[r2SCAN] 4H-AgI, nanosheet, 4 layers: electron affinity = 3.80 eV
[r2SCAN] WMo8Pt3 in P2/m, neutral Mo vacancy (site 4 of 5), 24-atom cell: mean outward shift of the defect site's first shell of neighbours = -0.025 Å, largest shift of a host atom = 0.068 Å
[HSE06] open-framework Si (Si24) in Cmcm: calculated widest gap near the Fermi level = 1.029 eV, calculated gap between filled and empty levels = 1.029 eV; vs experimental value: band gap = 1.35 eV (Si24, quasi-direct)
[DSH] AsOF in P21, neutral H interstitial, 36-atom cell (remark: doubtful): calculated widest gap near the Fermi level = 4.278 eV